First-principles data

Crystal, Space group, Functional, Superconducting temperature at other mu star (0.10) [K], Superconducting temperature at other mu star (0.16) [K]
ScTeS, Cmcm, r2SCAN, 0.15, 0.00
La₅PtSe₄, I4/mmm, r2SCAN, 0.83, 0.24
MgAl2, I41/amd, r2SCAN, 2.0, 0.45
YZn12, I4/mmm, r2SCAN, 0.00, 0.00
Ca₃Al₂Ge₂, Immm, r2SCAN, 0.00, 0.00
half-Heusler MgPtSb, F-43m, r2SCAN, 0.51, 0.00
Zn₁₅Ga, P-6m2, r2SCAN, 2.5, 1.2
zirconium silicon telluride, P4/nmm, PBEsol + SOC, 0.00, 0.00
Mg₃Co₂Ga₇, C2/c, PBEsol, 0.30, 0.00
Hf2V3Co, R-3m, PBEsol + SOC, 0.00, 0.00
Ir₂ZnB₂, I4/mmm, PBEsol + SOC, 0.00, 0.00
Pd₆AlSe₂, I4mm, r2SCAN, 1.2, 0.37
ScGeSe, P4/nmm, r2SCAN, 3.3, 1.3
LaPdAg, Pnma, r2SCAN, 0.00, 0.00
PtTe, R-3m, r2SCAN, 0.49, 0.00
Zr₅CSb₃, P6₃/mcm, r2SCAN, 6.7, 3.5
hafnium indium carbide MAX phase, -, PBEsol + SOC, 0.00, 0.00
211 MAX phase Nb₂AlC, -, r2SCAN, 0.45, 0.00
epsilon-Ag₃Sn, Pmmn, PBEsol + SOC, 0.00, 0.00
ScNi₄Sn, F-43m, PBEsol + SOC, 0.47, 0.00
TaRh₃Al₂, P4/mmm, r2SCAN, 0.12, 0.00
YNi₂Si₂, I4/mmm, r2SCAN, 0.67, 0.00
Ti2Pd3, Cmcm, r2SCAN, 0.52, 0.00
NiGaSn, F-43m, r2SCAN, 0.24, 0.00
Y5Al3C4, P4/mbm, r2SCAN, 1.9, 0.37
TaW, Fd-3m, r2SCAN, 0.65, 0.00
SrPtIn₆, P4/mmm, PBEsol + SOC, 0.27, 0.00
SrPtSi, P2₁3, r2SCAN, 0.00, 0.00
CoNiSi₄, R-3m, r2SCAN, 0.00, 0.00
BaRuIrGe₂, I-4m2, PBEsol + SOC, 0.00, 0.00
Sc3As2S, P-3m1, r2SCAN, 0.00, 0.00
Ni₂AlSi, P6₃/mmc, r2SCAN, 0.00, 0.00